Simulation summary

According to r2SCAN, tetragonal V5CrAl2 in I4/mmm has an interband ε2 (0.5 eV) of 14, an interband ε2 (0.75 eV) of 38, an interband ε2 (1 eV) of 53, an interband ε2 (1.25 eV) of 44, an interband ε2 (1.5 eV) of 38 and an interband ε2 (2 eV) of 38.